Computed values

We ran hybrid DFT (HSE06) on manganese fluoride (MnF2) (No. 62) and found that its lowering of the HSE06 energy gap when all spins are set parallel is 0.73 eV and its HSE06 band gap in the ferromagnetic state is 3.97 eV.